First-principles data

Compound; Space group; Case; Method; N–W bond length at the defect [angstrom]
ordered Hf₀.₅Zr₀.₅O₂; Pc; N atom occupying an O lattice site adjacent to a W atom occupying a Hf lattice site, polar ortho. phase, Hf and Zr (001) planes stacked alternately, O site of coordination number 3, net charge +1, C1 defect symmetry; PBEsol at r²SCAN's lattice; 1.770